First-principles data

Li2K2SSe (space group P4mm), As_S, site fraction 1/4 | HISS | calculated largest energy gap near the Fermi level: 1.744 eV | calculated electronic gap between occupied and empty levels: 1.235 eV | total spin magnetic moment of the cell: 1 Bohr magnetons | largest on-site spin moment: 0.482 Bohr magnetons
Al2GaInSb4 (space group Amm2) | HSE06 | calculated largest energy gap near the Fermi level: 1.072 eV | calculated electronic gap between occupied and empty levels: 1.072 eV
AlCrZnS4 (space group Imma), Al_Zn^{0}, 28-site supercell | HISS | calculated largest energy gap near the Fermi level: 2.176 eV | calculated electronic gap between occupied and empty levels: 0.000 eV | total spin magnetic moment of the cell: 13 Bohr magnetons | largest on-site spin moment: 3.188 Bohr magnetons
tetradymite-type Bi2Te2Se (space group R-3m), Ir substituting for Bi, 1 in 14 | r2SCAN | calculated largest energy gap near the Fermi level: 0.487 eV | calculated electronic gap between occupied and empty levels: 0.487 eV [lab value: Bi2Te2Se (R-3m): band gap = 0.3 eV (n-type)]
SnTiZr2S8 (space group P2/m) | PBEsol0 | calculated largest energy gap near the Fermi level: 1.148 eV | calculated electronic gap between occupied and empty levels: 1.148 eV
HgCdSSe (space group Pm) | HSE06 | calculated largest energy gap near the Fermi level: 0.804 eV | calculated electronic gap between occupied and empty levels: 0.804 eV
Al2Ga6NP7 (space group Pm), Vac_Ga^{0} (site 4 of 6), 32-site supercell | HSE06 (remark: doubtful) | calculated largest energy gap near the Fermi level: 0.663 eV | total spin magnetic moment of the cell: 1 Bohr magnetons
Hf2ZrS4Se2 (space group P1), Sb substituting for Zr, 1 in 4 | HSE06+D3(BJ) | calculated largest energy gap near the Fermi level: 0.834 eV | calculated electronic gap between occupied and empty levels: 0.000 eV